Nb2VIr5 in Amm2; LDA (remark: doubtful: it includes the strain energy of another functional's geometry); mixing enthalpy with respect to Amm2 V3Ir5 and Amm2 Nb3Ir5 -18.26 meV/atom